Calculated properties

When the oxidation of the Si-Si bond in the silicon cluster model SiH$_{2}$(OH)-SiH$_{3}$ by H$_{2}$SO$_{5}$ in aqueous solution (3 further explicit waters, etchant at 1 mol/L, its parts already together, multistep oxidation) is calculated with ωB97M-V/C-PCM//B3LYP-D4 (remark: this method missed its lab check), the Gibbs free energy barrier at 25 °C (largest rise from the reactants or any preceding minimum) is 97.4 kJ/mol and the log10 of the Eyring rate constant per bond (s⁻¹) at 25 °C and 1 M preassociated etchant is -4.3.
When Si-Ge bond oxidation by H$_{2}$O$_{2}$ + NH$_{3}$ in water (SiGe, cluster model SiH$_{3}$-GeH$_{3}$) (3 further explicit waters, etchant at 1 mol/L, its parts already together, multistep oxidation) is calculated with LC-ωPBE-D3(BJ)/SMD//B3LYP-D4 (remark: this method missed its lab check; ωB97M-V's barriers for Ge and SiGe are far above those from measured etch rates), the Gibbs free energy barrier at 25 °C (largest rise from the reactants or any preceding minimum) is 102.3 kJ/mol and the log10 of the Eyring rate constant per bond (s⁻¹) at 25 °C and 1 M preassociated etchant is -5.1.
We ran ωB97M-V/C-PCM//B3LYP-D4 on Ge-Si bond breaking by H2O, with assistance from NH$_{3}$, in the water-solvated GeH$_{2}$(OH)-SiH$_{3}$ cluster model of SiGe (3 further explicit waters, etchant at 1 mol/L, an alternative to the lowest path found, associative path) (remark: this method missed its lab check; ωB97M-V's barriers for Ge and SiGe are far above those from measured etch rates) and found that its Gibbs free energy barrier at 25 °C (largest rise from the reactants or any preceding minimum) is 126.4 kJ/mol.
When the aqueous cleavage of the Ga-O bond of Ga(OH)2(H2O)-OGa(OH)2(H2O) (a cluster model of Ga2O3) by NH2OH (by its O) (3 further explicit waters, etchant at 1 mol/L, a path on which the metal first binds the new group) is calculated with ωB97M-V/C-PCM//B3LYP-D4 (remark: this method missed its lab check; the metal has fewer neighbors than in many solids, so may react far more easily than its film; the metal may hold too few waters; ωB97M-V's barriers on metals are below measured ones; forms with a further bridge, which can be much lower, were left out), the Gibbs free energy barrier at 25 °C (largest rise from the reactants or any preceding minimum) is 32.2 kJ/mol and the log10 of the Eyring rate constant per bond (s⁻¹) at 25 °C and 1 M etchant is 7.2.
When OH⁻-induced rupture of the Si–Si bond in the model silicon cluster SiF$_{3}$-SiF$_{3}$ in water (3 further explicit waters, etchant at 1 mol/L, an alternative to the lowest path found, associative path) is calculated with r2SCAN-D4/SMD//B3LYP-D4 (remark: this method missed its lab check), the Gibbs free energy barrier at 25 °C (largest rise from the reactants or any preceding minimum) is 49.1 kJ/mol.
When OH⁻-induced splitting of In(NH$_{2}$)$_{2}$(NH$_{3}$)-NHIn(NH$_{2}$)$_{2}$(NH$_{3}$) (InN model cluster) at its In–N bond under aqueous conditions (3 further explicit waters, etchant at 1 mol/L, hydrolysis) is calculated with r2SCAN-D4/SMD//B3LYP-D4 (remark: this method missed its lab check; the metal has fewer neighbors than in many solids, so may react far more easily than its film; the metal may hold too few waters; ωB97M-V's barriers on metals are below measured ones; forms with a further bridge, which can be much lower, were left out), the Gibbs free energy barrier at 25 °C (largest rise from the reactants or any preceding minimum) is 42.5 kJ/mol and the log10 of the Eyring rate constant per bond (s⁻¹) at 25 °C and 1 M etchant is 5.3.
We ran ωB97M-V/SMD//B3LYP-D4 on the Ge-O bond-breaking reaction in wet etching of Ge silicate by aqueous H$_{3}$PO$_{4}$ (cluster model GeF$_{3}$-OSi(OH)$_{3}$) (3 further explicit waters, etchant at 1 mol/L, an alternative to the lowest path found, associative path) (remark: this method missed its lab check; rough, as a constrained structure stands in for a saddle) and found that its Gibbs free energy barrier at 25 °C (largest rise from the reactants or any preceding minimum) is 54.5 kJ/mol.
We ran PBE0-D3(BJ)/SMD//B3LYP-D4 on the aqueous cleavage of the Si-N bond of Si(NH2)F2-N(SiH3)2 (a cluster model of silicon nitride) by water (helped by H3PO4) (3 further explicit waters, etchant at 1 mol/L, associative path) (remark: this method missed its lab check; probably overstates the barrier, as another protonated group would leave first; another of the molecules may react from a side branch more easily; ωB97M-V's Si-N barriers are far below those from measured etch rates) and found that its Gibbs free energy barrier at 25 °C (largest rise from the reactants or any preceding minimum) is 39.6 kJ/mol and its log10 of the Eyring rate constant per bond (s⁻¹) at 25 °C and 1 M etchant is 5.9.
We ran ωB97M-V/SMD//B3LYP-D4 on the aqueous cleavage of the Si-O bond of Si(OSiH3)F2-OSiH3 (a cluster model of SiO2) by H3PO4 with H3O⁺ (3 further explicit waters, etchant at 1 mol/L, its parts already together, associative path) (remark: this method missed its lab check) and found that its Gibbs free energy barrier at 25 °C (largest rise from the reactants or any preceding minimum) is 69.9 kJ/mol and its log10 of the Eyring rate constant per bond (s⁻¹) at 25 °C and 1 M preassociated etchant is 0.5.
We ran PBE0-D3(BJ)/SMD//B3LYP-D4 on the aqueous cleavage of the Ge-H bond of GeH(SiH3)2-H (a cluster model of SiGe) by F⁻ with NH4⁺ (3 further explicit waters, etchant at 1 mol/L, its parts already together, direct path with no adduct) (remark: this method missed its lab check; ωB97M-V's barriers for Ge and SiGe are far above those from measured etch rates) and found that its Gibbs free energy barrier at 25 °C (largest rise from the reactants or any preceding minimum) is 142.8 kJ/mol and its log10 of the Eyring rate constant per bond (s⁻¹) at 25 °C and 1 M preassociated etchant is -12.2.
When the aqueous cleavage of the In-O bond of In(OH)2(H2O)-OIn(OH)2(H2O) (a cluster model of In2O3) by two HF (3 further explicit waters, etchant at 1 mol/L, its parts already together, an alternative to the lowest path found, a path on which the metal first binds the new group) is calculated with LC-ωPBE-D3(BJ)/SMD//B3LYP-D4 (remark: this method missed its lab check; the metal has fewer neighbors than in many solids, so may react far more easily than its film; the metal may hold too few waters; ωB97M-V's barriers on metals are below measured ones; forms with a further bridge, which can be much lower, were left out), the Gibbs free energy barrier at 25 °C (largest rise from the reactants or any preceding minimum) is 50.3 kJ/mol.
We ran ωB97M-V/C-PCM//B3LYP-D4 on Ge–Ge bond cleavage by water in the Ge cluster model Ge(GeH$_{3}$)(OH)F-GeH$_{3}$ in the aqueous phase (3 further explicit waters, in pure water, an alternative to the lowest path found, direct path with no adduct) (remark: this method missed its lab check; ωB97M-V's barriers for Ge and SiGe are far above those from measured etch rates) and found that its Gibbs free energy barrier at 25 °C (largest rise from the reactants or any preceding minimum) is 150.9 kJ/mol.
When the aqueous-phase reaction of HF with SiH$_{2}$(SiH$_{3}$)-SiH$_{3}$ (Si cluster model) that breaks the Si-Si bond (4 further explicit waters, etchant at 1 mol/L, direct path with no adduct) is calculated with ωB97M-V/C-PCM//B3LYP-D4 (remark: this method missed its lab check), the Gibbs free energy barrier at 25 °C (largest rise from the reactants or any preceding minimum) is 117.6 kJ/mol and the log10 of the Eyring rate constant per bond (s⁻¹) at 25 °C and 1 M etchant is -7.8.
We ran LC-ωPBE-D3(BJ)/SMD//B3LYP-D4 on the cleavage of the Si–O bond in the Ga silicate model cluster SiF$_{3}$-OGa(OH)$_{2}$(H$_{2}$O) by aqueous HF in the presence of H$_{3}$O⁺ (3 further explicit waters, etchant at 1 mol/L, its parts already together, associative path) (remark: this method missed its lab check; the metal has fewer neighbors than in many solids, so may react far more easily than its film; the metal may hold too few waters; forms with a further bridge, which can be much lower, were left out) and found that its Gibbs free energy barrier at 25 °C (largest rise from the reactants or any preceding minimum) is 46.6 kJ/mol and its log10 of the Eyring rate constant per bond (s⁻¹) at 25 °C and 1 M preassociated etchant is 4.6.
We ran DLPNO-CCSD(T)/CBS//B3LYP-D4 plus ωB97M-V/SMD solvation on the oxidation of the Si-Si bond in the SiH$_{3}$-SiH$_{3}$ cluster (a model for silicon) by the HO$_{2}$⁻ anion in aqueous medium (4 further explicit waters, etchant at 1 mol/L, an alternative to the lowest path found, multistep oxidation) (remark: this method missed its lab check) and found that its Gibbs free energy barrier at 25 °C (largest rise from the reactants or any preceding minimum) is 49.8 kJ/mol.
We ran ωB97M-V/C-PCM//B3LYP-D4 on the reaction of Ti(OH)F$_{2}$–OTi(OH)$_{3}$ (model compound for TiO$_{2}$) with HF and the H$_{3}$O⁺ ion that cleaves the Ti–O linkage in water (3 further explicit waters, etchant at 1 mol/L, its parts already together, an alternative to the lowest path found, a path on which the metal first binds the new group) (remark: this method missed its lab check; the metal has fewer neighbors than in many solids, so may react far more easily than its film; the metal may hold too few waters; ωB97M-V's barriers on metals are below measured ones; forms with a further bridge, which can be much lower, were left out) and found that its Gibbs free energy barrier at 25 °C (largest rise from the reactants or any preceding minimum) is 76.8 kJ/mol.